First-principles data

a-Nb₀.₅₈Ti₀.₂₇Ga₀.₁₅O₂.₂₁₅
functional: r2SCAN+rVV10
remark: a learned potential made the glass
Cahill-Pohl minimum thermal conductivity at 300 K: 0.91 W/(m K)
Cahill-Pohl minimum thermal conductivity at high temperature: 1.0 W/(m K)
longitudinal speed of sound: 4.88 km/s
transverse speed of sound: 2.68 km/s

a-Al₀.₆₁Mg₀.₁₇B₀.₁₄Si₀.₀₈O₁.₄₅₅
functional: r2SCAN+rVV10
remark: a learned potential made the glass
Cahill-Pohl minimum thermal conductivity at 300 K: 1.3 W/(m K)
Cahill-Pohl minimum thermal conductivity at high temperature: 1.7 W/(m K)
longitudinal speed of sound: 7.28 km/s
transverse speed of sound: 4.02 km/s

a-SiAlOxNy (Si:Al = 95:5, O:N = 56:44)
functional: r2SCAN+rVV10
remark: a learned potential made the glass
Cahill-Pohl minimum thermal conductivity at 300 K: 1.4 W/(m K)
Cahill-Pohl minimum thermal conductivity at high temperature: 1.8 W/(m K)
longitudinal speed of sound: 7.93 km/s
transverse speed of sound: 4.65 km/s

a-SiAlOxNy (Si:Al = 66:34, O:N = 55:45)
functional: r2SCAN+rVV10
remark: a learned potential made the glass
Cahill-Pohl minimum thermal conductivity at 300 K: 1.4 W/(m K)
Cahill-Pohl minimum thermal conductivity at high temperature: 2.0 W/(m K)
longitudinal speed of sound: 8.47 km/s
transverse speed of sound: 4.83 km/s

a-Ge₀.₄₄Zr₀.₃₁Nb₀.₁₈Si₀.₀₇O₂.₀₉
functional: r2SCAN+rVV10
remark: a learned potential made the glass
Cahill-Pohl minimum thermal conductivity at 300 K: 0.90 W/(m K)
Cahill-Pohl minimum thermal conductivity at high temperature: 1.0 W/(m K)
longitudinal speed of sound: 4.87 km/s
transverse speed of sound: 2.71 km/s

a-Si–B–C (18 at.% Si, 18 at.% B and 64 at.% C, ρ = 2.051 g/cm³)
functional: r2SCAN+rVV10
remark: a learned potential made the glass
Cahill-Pohl minimum thermal conductivity at 300 K: 1.5 W/(m K)
Cahill-Pohl minimum thermal conductivity at high temperature: 2.3 W/(m K)
longitudinal speed of sound: 9.75 km/s
transverse speed of sound: 5.79 km/s

a-Si₀.₆₄Zn₀.₂₄Ti₀.₁₂O₁.₇₆
functional: r2SCAN+rVV10
remark: a learned potential made the glass
Cahill-Pohl minimum thermal conductivity at 300 K: 0.94 W/(m K)
Cahill-Pohl minimum thermal conductivity at high temperature: 1.1 W/(m K)
longitudinal speed of sound: 5.20 km/s
transverse speed of sound: 2.95 km/s

amorphous Si74C26 at 2.487 g/cm³
functional: r2SCAN+rVV10
remark: a learned potential made the glass
Cahill-Pohl minimum thermal conductivity at 300 K: 1.3 W/(m K)
Cahill-Pohl minimum thermal conductivity at high temperature: 1.7 W/(m K)
longitudinal speed of sound: 8.55 km/s
transverse speed of sound: 5.14 km/s

amorphous Hf46La39Ta15 oxide
functional: r2SCAN+rVV10
remark: a learned potential made the glass
Cahill-Pohl minimum thermal conductivity at 300 K: 0.79 W/(m K)
Cahill-Pohl minimum thermal conductivity at high temperature: 0.85 W/(m K)
longitudinal speed of sound: 4.47 km/s
transverse speed of sound: 2.25 km/s

amorphous Si56Al44 oxynitride with 9% N
functional: r2SCAN+rVV10
remark: a learned potential made the glass
Cahill-Pohl minimum thermal conductivity at 300 K: 1.2 W/(m K)
Cahill-Pohl minimum thermal conductivity at high temperature: 1.5 W/(m K)
longitudinal speed of sound: 6.82 km/s
transverse speed of sound: 3.93 km/s

a-Si–S (50 at.% Si and 50 at.% S)
functional: r2SCAN+rVV10
remark: a learned potential made the glass; its conductivities tend to be high
Cahill-Pohl minimum thermal conductivity at 300 K: 0.58 W/(m K)
Cahill-Pohl minimum thermal conductivity at high temperature: 0.61 W/(m K)
longitudinal speed of sound: 4.39 km/s
transverse speed of sound: 2.53 km/s

a-Sn₀.₂₈Ga₀.₂₇In₀.₂₇Zn₀.₁₈O₁.₅₅
functional: r2SCAN+rVV10
remark: a learned potential made the glass
Cahill-Pohl minimum thermal conductivity at 300 K: 0.94 W/(m K)
Cahill-Pohl minimum thermal conductivity at high temperature: 1.1 W/(m K)
longitudinal speed of sound: 5.07 km/s
transverse speed of sound: 2.56 km/s

a-Ge₀.₁₄As₀.₀₈Sb₀.₁₄Te₀.₆₄
functional: r2SCAN+rVV10
remark: a learned potential made the glass; its conductivities tend to be high
Cahill-Pohl minimum thermal conductivity at 300 K: 0.24 W/(m K)
Cahill-Pohl minimum thermal conductivity at high temperature: 0.24 W/(m K)
longitudinal speed of sound: 2.24 km/s
transverse speed of sound: 1.18 km/s

amorphous silicon-carbon (60 at.% Si and 40 at.% C, ρ = 2.468 g/cm³)
functional: r2SCAN+rVV10
remark: a learned potential made the glass
Cahill-Pohl minimum thermal conductivity at 300 K: 1.4 W/(m K)
Cahill-Pohl minimum thermal conductivity at high temperature: 1.9 W/(m K)
longitudinal speed of sound: 8.72 km/s
transverse speed of sound: 5.56 km/s

a-Hf₀.₇₄Sr₀.₂₆O₁.₇₄
functional: r2SCAN+rVV10
remark: a learned potential made the glass
Cahill-Pohl minimum thermal conductivity at 300 K: 0.82 W/(m K)
Cahill-Pohl minimum thermal conductivity at high temperature: 0.89 W/(m K)
longitudinal speed of sound: 4.48 km/s
transverse speed of sound: 2.35 km/s

a-Hf₀.₅₆La₀.₃₇Si₀.₀₇O₁.₈₁₅
functional: r2SCAN+rVV10
remark: a learned potential made the glass
Cahill-Pohl minimum thermal conductivity at 300 K: 0.80 W/(m K)
Cahill-Pohl minimum thermal conductivity at high temperature: 0.87 W/(m K)
longitudinal speed of sound: 4.47 km/s
transverse speed of sound: 2.29 km/s

amorphous As29Ga18S53
functional: r2SCAN+rVV10
remark: a learned potential made the glass; its conductivities tend to be high
Cahill-Pohl minimum thermal conductivity at 300 K: 0.43 W/(m K)
Cahill-Pohl minimum thermal conductivity at high temperature: 0.44 W/(m K)
longitudinal speed of sound: 3.18 km/s
transverse speed of sound: 1.75 km/s

a-SiAlLaOxNy (Si:Al:La = 59:25:16, O:N = 73:27)
functional: r2SCAN+rVV10
remark: a learned potential made the glass
Cahill-Pohl minimum thermal conductivity at 300 K: 1.1 W/(m K)
Cahill-Pohl minimum thermal conductivity at high temperature: 1.4 W/(m K)
longitudinal speed of sound: 6.41 km/s
transverse speed of sound: 3.50 km/s

amorphous Zn50Ga27Si17Ge6 oxide
functional: r2SCAN+rVV10
remark: a learned potential made the glass
Cahill-Pohl minimum thermal conductivity at 300 K: 0.99 W/(m K)
Cahill-Pohl minimum thermal conductivity at high temperature: 1.1 W/(m K)
longitudinal speed of sound: 5.28 km/s
transverse speed of sound: 2.69 km/s

glassy Sn₂₅.₂In₈Ga₁.₇O₆₅
functional: r2SCAN+rVV10
remark: a learned potential made the glass
Cahill-Pohl minimum thermal conductivity at 300 K: 0.95 W/(m K)
Cahill-Pohl minimum thermal conductivity at high temperature: 1.1 W/(m K)
longitudinal speed of sound: 5.24 km/s
transverse speed of sound: 2.67 km/s

a-Ge₀.₄₄Sb₀.₁₇Se₀.₃₉
functional: r2SCAN+rVV10
remark: a learned potential made the glass; its conductivities tend to be high
Cahill-Pohl minimum thermal conductivity at 300 K: 0.38 W/(m K)
Cahill-Pohl minimum thermal conductivity at high temperature: 0.39 W/(m K)
longitudinal speed of sound: 2.99 km/s
transverse speed of sound: 1.67 km/s

amorphous Sn52Zn32W16 oxide
functional: r2SCAN+rVV10
remark: a learned potential made the glass
Cahill-Pohl minimum thermal conductivity at 300 K: 0.82 W/(m K)
Cahill-Pohl minimum thermal conductivity at high temperature: 0.90 W/(m K)
longitudinal speed of sound: 4.38 km/s
transverse speed of sound: 2.30 km/s

a-Ge₀.₂₉Sb₀.₁₈Se₀.₅₃
functional: r2SCAN+rVV10
remark: a learned potential made the glass; its conductivities tend to be high
Cahill-Pohl minimum thermal conductivity at 300 K: 0.30 W/(m K)
Cahill-Pohl minimum thermal conductivity at high temperature: 0.30 W/(m K)
longitudinal speed of sound: 2.45 km/s
transverse speed of sound: 1.34 km/s

a-Ga₀.₂₁Se₀.₇₉
functional: r2SCAN+rVV10
remark: a learned potential made the glass; its conductivities tend to be high
Cahill-Pohl minimum thermal conductivity at 300 K: 0.29 W/(m K)
Cahill-Pohl minimum thermal conductivity at high temperature: 0.30 W/(m K)
longitudinal speed of sound: 2.38 km/s
transverse speed of sound: 1.29 km/s

a-HfAlOxNy (Hf:Al = 89:11, O:N = 95:5)
functional: r2SCAN+rVV10
remark: a learned potential made the glass
Cahill-Pohl minimum thermal conductivity at 300 K: 0.96 W/(m K)
Cahill-Pohl minimum thermal conductivity at high temperature: 1.1 W/(m K)
longitudinal speed of sound: 5.05 km/s
transverse speed of sound: 2.64 km/s

amorphous Si72Y21Al7 oxynitride with 50% N
functional: r2SCAN+rVV10
remark: a learned potential made the glass
Cahill-Pohl minimum thermal conductivity at 300 K: 1.3 W/(m K)
Cahill-Pohl minimum thermal conductivity at high temperature: 1.7 W/(m K)
longitudinal speed of sound: 7.48 km/s
transverse speed of sound: 4.21 km/s

amorphous Si64Ge31P5 oxide
functional: r2SCAN+rVV10
remark: a learned potential made the glass; the cells have voids
Cahill-Pohl minimum thermal conductivity at 300 K: 0.91 W/(m K)
Cahill-Pohl minimum thermal conductivity at high temperature: 1.0 W/(m K)
longitudinal speed of sound: 5.01 km/s
transverse speed of sound: 3.03 km/s

a-Si₀.₃₉Ti₀.₃₁Nb₀.₃O₂.₁₅
functional: r2SCAN+rVV10
remark: a learned potential made the glass
Cahill-Pohl minimum thermal conductivity at 300 K: 0.92 W/(m K)
Cahill-Pohl minimum thermal conductivity at high temperature: 1.0 W/(m K)
longitudinal speed of sound: 4.91 km/s
transverse speed of sound: 2.91 km/s

a-Hf₀.₇₆Sc₀.₁₄Ta₀.₁O₁.₉₈
functional: r2SCAN+rVV10
remark: a learned potential made the glass
Cahill-Pohl minimum thermal conductivity at 300 K: 0.94 W/(m K)
Cahill-Pohl minimum thermal conductivity at high temperature: 1.0 W/(m K)
longitudinal speed of sound: 4.88 km/s
transverse speed of sound: 2.57 km/s

a-Ta₀.₄₃Zr₀.₄₃Y₀.₁₄O₂.₁₄₅
functional: r2SCAN+rVV10
remark: a learned potential made the glass
Cahill-Pohl minimum thermal conductivity at 300 K: 0.91 W/(m K)
Cahill-Pohl minimum thermal conductivity at high temperature: 1.0 W/(m K)
longitudinal speed of sound: 4.83 km/s
transverse speed of sound: 2.58 km/s

a-Ge₀.₁₃Si₀.₃₂Te₀.₅₅
functional: r2SCAN+rVV10
remark: a learned potential made the glass; its conductivities tend to be high
Cahill-Pohl minimum thermal conductivity at 300 K: 0.30 W/(m K)
Cahill-Pohl minimum thermal conductivity at high temperature: 0.31 W/(m K)
longitudinal speed of sound: 2.66 km/s
transverse speed of sound: 1.50 km/s

glassy In₂₁.₂Ga₁₄.₅Hf₃.₅O₆₀.₇
functional: r2SCAN+rVV10
remark: a learned potential made the glass
Cahill-Pohl minimum thermal conductivity at 300 K: 0.93 W/(m K)
Cahill-Pohl minimum thermal conductivity at high temperature: 1.0 W/(m K)
longitudinal speed of sound: 4.97 km/s
transverse speed of sound: 2.57 km/s